Pt3SeS3Te2 in P3m1, trigonal, (0001) plane strained biaxially by -2.4% by rVV10 => cell volume per atom 21.5 Å^3/atom
LaCu4In in Cmmm, orthorhombic by hybrid DFT (HSE06) => K_0 84 GPa
Ag2Rh3Zn in P4/mmm, tetragonal, fixed Ag2Cu3Zn cell by DFT (r2SCAN) => avg. NN distance r_NN 2.612 Å, ⟨d⟩ from the Rh site to its 12 NNs 2.697 Å
TiTaZn2 in P4/mmm, tetragonal by SCAN+rVV10 => average DOS within approximately ±0.2 eV of the Fermi level 0.423 states/eV per atom, mean carrier speed at the Fermi energy 5.887 10⁵ m/s, degree of spin polarisation around E_F 8.73 %, maximum spin magnetic moment on a single atom 0.749 μB
Na3TaSe2S2 in Fmm2 by DFT (r2SCAN) => density 3.266 g/cm3, avg. NN distance r_NN 2.498 Å, unit-cell parameter a 8.781 Å, lattice parameter b 9.124 Å, cell length c 11.98 Å, average distance from S to the nearest atom 2.275 Å
BaCaS2 in R-3m, rhombohedral, (0001) plane strained biaxially by -0.8% by LAK => calculated min. direct gap 3.152 eV
LiSeO3F in C2/m, monoclinic by DFT (PBEsol) => electron band mass 0.78 m0
CuSi2P3 in Imm2, orthorhombic by DFT (PBEsol) => cell volume per atom 17.7 Å^3/atom
TaTiSi in I4/mmm, tetragonal by r2SCAN-L => average DOS within approximately ±0.4 eV of the Fermi level 0.610 states/eV per atom
ilmenite-type MnNiO3, (0001) plane strained biaxially by -3% by r2SCAN+rVV10 => maximum spin magnetic moment on a single atom 2.477 μB [lab value: unstrained MnNiO3 (R-3): ordered moment = 2.2 μB (for Mn, neutron diffraction)]
SrLaAu2P2 in P-3m1, trigonal, -3.6% uniaxial strain parallel to [11-20] by hybrid DFT (HSE06) => cell volume per atom 22.4 Å^3/atom
TaVC in P31m by r2SCAN+SOC => average DOS within approximately ±0.2 eV of the Fermi level 0.415 states/eV per atom
Ca2AgAu5Ga4 in Immm, orthorhombic by DFT (PBEsol) => cell volume per atom 19.0 Å^3/atom
InAl2P3 in I-4m2, tetragonal, fixed InAl2As3 cell by AK13 => calculated min. direct gap 2.586 eV
IrNiCuAl in F-43m, cubic by HISS => softest optical mode frequency at q = 0 (negative if unstable) 189.1 1/cm
Y4AsS3 in I4/mmm by PET-MAD-S 1.6 (machine-learned potential) => cell volume per atom 22.0 Å^3/atom
Mo6AlGe in Pm-3, cubic by DFT (LDA) => average DOS within approximately ±0.4 eV of the Fermi level 0.446 states/eV per atom, G_VRH 136.1 GPa, VRH Young's modulus 348.6 GPa, highest Γ-point phonon frequency of the simulation cell 355.2 1/cm, excess enthalpy over a mechanical mixture of Pm-3n Mo3Ge and Pm-3n Mo3Al -11.22 meV/atom, Poisson's ratio (Voigt–Reuss–Hill average) 0.280
CuInBi in P63mc, hexagonal, fixed AuInBi cell by hybrid DFT (HSE06) (remark: without LO-TO splitting) => highest-frequency Γ mode without LO–TO splitting 122 1/cm
Rb2ThBr2I4 in C2/m, monoclinic by DFT (PBEsol) (remark: doubtful) => hole effective mass (harmonic mean over directions) 1.221 m0
Sr2Ag2PAs in P-6m2, hexagonal by DFT (PBEsol) => formation energy -0.80 eV atom⁻¹
MgZn2Hg2Te5 in Imm2, orthorhombic by MACE-MPA-0 (machine-learned potential) => softest optical mode frequency at q = 0 (negative if unstable) 22.54 1/cm
AlBN2 in P-4m2, tetragonal by PBEsol+D3(BJ) => calculated band gap 2.94 eV
In2Y6Ga3Si in I4mm, tetragonal by SevenNet-l3i5 (machine-learned potential) => C44 29.80 GPa, Poisson's ratio (Voigt–Reuss–Hill average) 0.363, longitudinal wave velocity of the polycrystalline aggregate 3.952 km s⁻¹, S-wave velocity of the polycrystalline material 1.832 km s⁻¹, Debye characteristic temperature from elastic data 213.8 K
La2HfO5 in Cmcm, orthorhombic by optB86b-vdW => calculated band gap 3.51 eV